DFT results

reaction Ir(EtCp)(cod)* → Ir(cyclo[CCH2CH2CHCHCH2CH2CH])(EtCp)* + H* on Ir(111), cod: 1,5-cyclooctadiene | r²SCAN+rVV10//rev-vdW-DF2 (remark: the same calculation in rev-vdW-DF2 missed its lab check) | barrier height from the adsorbed reactant to the transition state: 0.40 eV | TS energy vs. gas-phase reactant: -1.25 eV
GaN(0001) with adsorbed H, reaction InCH3(g) + H* → InH(CH3)* (insertion in a surface bond) at a surface Ga atom, H adatoms at 0.75 per surface atom, 1.05 nm² cell | rev-vdW-DF2//r²SCAN+rVV10 (remark: not checked against measurements) | activation barrier from the adsorbed state: 1.56 eV | relative energy of the transition state (zero = separated reactants): -0.43 eV
monoclinic zirconia [P21/c], N_i, charge +2, spin 1/2, about C1 symmetry, nucleus: Zr with 7 O at 2.04 to 2.46 Å, 3.3 Å from the atom with the most spin | r²SCAN on HSE06 geometries | quadrupolar coupling constant of ⁹¹Zr: -40.0 MHz | spin-up minus spin-down electron count in the atom's Voronoi cell: 0.009 electrons
the aqueous cleavage of the Si-O bond of Si(OH)3-OTi(OH)3 (a cluster model of a silicate of Ti) by HF2⁻, 3 further explicit waters, etchant at 1 mol/L, associative path | PBE0-D3(BJ)/SMD//B3LYP-D4 (remark: this method missed its lab check; includes the metal's uptake of water; the metal may hold too few waters; forms with a further bridge, which can be much lower, were left out) | ΔG of the reactant complex vs. separated reactants (25 °C): -11.1 kJ mol⁻¹ | first transition-state free energy with respect to infinitely separated reactants (silicon–fluorine bond formation and hydrogen transfer, 25 °C): 42.9 kJ mol⁻¹ | free energy of the adduct intermediate relative to the isolated reactants at 25 °C: 19.0 kJ mol⁻¹ | Gibbs free energy of TS2 (Si–O bond cleavage) relative to the separated reactants at 25 °C: 37.7 kJ mol⁻¹ | Gibbs free energy change from the separated reactants to the product complex at 25 °C: -1.3 kJ mol⁻¹